Computed values

TiMnAu4 [P4/mmm] was studied in DFT (r2SCAN), where its heat of formation equals -0.38 eV per atom.
Ir7Cu [Fm-3m] was studied in DFT (r2SCAN), where its heat of formation equals 0.08 eV per atom.
Within DFT (r2SCAN), Y3Rh2Cu [P-3m1] is found to have a heat of formation of -0.66 eV per atom.
Within r2SCAN+rVV10, Y2In2SeS3 [P3m1] is found to have a heat of formation of -1.59 eV per atom.
Cu2MgAsSe4 [I-42m] was studied in DFT (r2SCAN), where its heat of formation equals -0.42 eV per atom.
Y3PdPt2 [Cmmm] was studied in DFT (r2SCAN), where its heat of formation equals -1.16 eV per atom.
Within DFT (r2SCAN), CsNpTaO6 [Imma] is found to have a heat of formation of -2.98 eV per atom.
Within DFT (r2SCAN), CaPd2Zn9 [P6/mmm] is found to have a heat of formation of -0.25 eV per atom.
Within r2SCAN+rVV10, C10H16ClN [P2_1] is found to have a heat of formation of -0.18 eV per atom.
Ti2NiRuSb2 [I-42d] was studied in DFT (r2SCAN), where its heat of formation equals -0.70 eV per atom.
Within r2SCAN+rVV10, Bi3S4Cl [C2/m] is found to have a heat of formation of -0.58 eV per atom.
HfZnIn2 [P4/mmm] was studied in DFT (r2SCAN), where its heat of formation equals -0.20 eV per atom.